First-principles data

| crystal | space group | case | method | remark | result |
|---|---|---|---|---|---|
| ZnO | P3m1 | silver at the zinc position (Ag_{Zn}) (site 6 of 6), 5.56% Ag | PBEsol | doubtful | net spin moment of the cell 0.339 μB; largest spin moment on one atom 0.085 μB |
| fergusonite YTaO4 | C2/c | strontium at the tantalum position (Sr_{Ta}), 1 in 4 | r2SCAN | - | net spin moment of the cell 3 μB |
| TiMnO4 | Cccm | neutral Ti-on-Mn antisite, 36-atom cell | r2SCAN+rVV10 | - | net spin moment of the cell 15 μB; largest spin moment on one atom 2.600 μB |
| Ba3SeF3 | R-3 | As substituting for Se, 1 in 4 | LDA | - | net spin moment of the cell 0.978 μB; largest spin moment on one atom 0.102 μB |
| Ga6Al2Se5S3 | P3m1 | phosphorus at the sulfur position (P_{S}) (site 2 of 3), 1 in 9 | vdW-DF | - | net spin moment of the cell 1 μB; largest spin moment on one atom 0.456 μB |
| L21 TiCo2Al | - | tantalum at the cobalt position (Ta_{Co}), 12.5% Ta | PBEsol | doubtful | net spin moment of the cell 2.792 μB |
| hexagonal La2O3 | - | titanium at the lanthanum position (Ti_{La}), 1 in 18 | BLYP | - | net spin moment of the cell 1 μB; largest spin moment on one atom 0.484 μB |
| TlAlMo2O8 | P-3m1 | neutral Mo vacancy, 36-atom cell | PBEsol+SOC | - | net spin moment of the cell 0.004 μB; largest spin moment on one atom 0.005 μB |